First-principles data

DFT (r2SCAN) gives the Si-O pair (Si<sub>Al</sub>–O<sub>i</sub>) in corundum (Al<sub>2</sub>O<sub>3</sub>) (charge -1, C1 symmetry, local vibrational mode: the highest of 2) (remark: its lab check passed, but had no case like this) a ²⁸Si→³⁰Si isotope shift of the harmonic frequency for the defect's Si atom of -2.8 1/cm, a harmonic ¹⁶O → ¹⁸O isotope shift for the defect O atom of -10.5 1/cm and a harmonic isotopic shift on replacing ¹⁶O with ¹⁸O at a site 1.70 Å from the defect's Si of -18.0 1/cm.
DFT (r2SCAN) gives the Al-P pair (Al<sub>Ge</sub>–P<sub>Ge</sub>) in alpha-quartz GeO<sub>2</sub> in P3<sub>1</sub>21, no. 152 (charge 0, C1 symmetry, local vibrational mode: the 2nd highest of 12, mainly a stretch of O-P) (remark: its lab check passed, but had no case like this) a harmonic isotopic shift on replacing ¹⁶O with ¹⁸O at a site 1.55 Å from the defect's P of -44.1 1/cm.
DFT (r2SCAN) gives the C-H pair (C<sub>As</sub>–H<sub>i</sub>) in zinc-blende AlAs in F-43m, no. 216 (charge -2, C2v symmetry, local vibrational mode: the 12th highest of 14, in a phonon gap) (remark: its lab check passed, but had no case like this) a harmonic vibrational frequency shift on substituting ¹³C for the defect's ¹²C of -1.3 1/cm.
DFT (r2SCAN) gives the Al-Be pair (Al<sub>Ga</sub>–Be<sub>i</sub>) in wurtzite GaN in P6<sub>3</sub>mc, no. 186 (charge +2, Cs symmetry, local vibrational mode: the 6th highest of 10 found about its light atoms, in a phonon gap) (remark: its lab check passed, but had no case like this; further local modes may be missing) a ν<sub>harm</sub>(¹⁵N) − ν<sub>harm</sub>(¹⁴N) for substitution of one N at a distance of 1.67 Å from the defect Be of -5.0 1/cm.
DFT (r2SCAN) predicts that the Si-Y pair (Si<sub>Hf</sub>–Y<sub>Hf</sub>) in ferroelectric orthorhombic HfO<sub>2</sub> (charge -1, C1 symmetry, local vibrational mode: the highest of 3, mainly a stretch of O-Si) (remark: its lab check passed, but had no case like this) has a ²⁸Si→³⁰Si isotope shift of the harmonic frequency for the defect's Si atom of -3.0 1/cm.
DFT (r2SCAN) gives the Ge-Si pair (Ge<sub>Zr</sub>–Si<sub>Zr</sub>) in monoclinic ZrO<sub>2</sub> (charge +1, C1 symmetry, local vibrational mode: the highest of 3, mainly a stretch of O-Si) (remark: its lab check passed, but had no case like this) a ²⁸Si→³⁰Si isotope shift of the harmonic frequency for the defect's Si atom of -7.5 1/cm and a harmonic isotopic shift on replacing ¹⁶O with ¹⁸O at a site 1.64 Å from the defect's Si of -30.3 1/cm.
DFT (r2SCAN) gives the N-Si pair (N<sub>O</sub>–Si<sub>Y</sub>) in cubic Y<sub>2</sub>O<sub>3</sub> (charge 0, C1 symmetry, local vibrational mode: the highest of 4, mainly a stretch of Si-N) (remark: its lab check passed, but had no case like this) a ν<sub>harm</sub>(¹⁵N) − ν<sub>harm</sub>(¹⁴N) for isotopic substitution of the defect N of -16.3 1/cm and a ²⁸Si→³⁰Si isotope shift of the harmonic frequency for the defect's Si atom of -7.9 1/cm.
DFT (r2SCAN) gives the B-vacancy pair (B<sub>Ga</sub>–V<sub>As</sub>) in cubic GaAs (charge +1, Cs symmetry, local vibrational mode: the 2nd highest of 3) a change in harmonic wavenumber when the defect's boron-11 atom is replaced by boron-10 of 27.5 1/cm.
DFT (r2SCAN) gives the vacancy-H pair (V<sub>O</sub>–H<sub>i</sub>) in wurtzite BeO in P6<sub>3</sub>mc, no. 186 (charge -1, Cs symmetry, local vibrational mode: the 3rd highest of 3) a change in harmonic wavenumber upon deuteration at the defect's H site of -383.6 1/cm and a harmonic H/D frequency ratio with the defect's H replaced by D of 1.345.
DFT (r2SCAN) predicts that the Mo-H pair (Mo<sub>W</sub>–H<sub>i</sub>) in 2H-WSe<sub>2</sub> in P6<sub>3</sub>/mmc, no. 194 (2H polytype, at the measured lattice, charge 0, C2v symmetry, local vibrational mode: the 3rd highest of 3) has a change in harmonic wavenumber upon deuteration at the defect's H site of -248.9 1/cm and a harmonic H/D frequency ratio with the defect's H replaced by D of 1.410.
DFT (r2SCAN) gives the Cl-In pair (Cl<sub>Te</sub>–In<sub>Cd</sub>) in zinc-blende CdTe (charge 0, C3v symmetry, local vibrational mode: the only one, 2-fold degenerate) (remark: may lie within the host's longitudinal optical band) an isotope shift of the harmonic wavenumber for ³⁷Cl in place of ³⁵Cl at the defect's Cl of -0.8 1/cm.
DFT (r2SCAN) gives Li on In's site in bixbyite In2O3 in Ia-3 (charge 0, C2 symmetry, local vibrational mode: the highest of 3, mainly a stretch of O-O) (remark: its lab check passed, but had no case like this) a harmonic ¹⁶O → ¹⁸O isotope shift for the defect O atom of -22.7 1/cm and a ν<sub>harm</sub>(¹⁸O) − ν<sub>harm</sub>(¹⁶O) for substitution of one oxygen atom 1.51 Å from the O of the defect of -22.7 1/cm.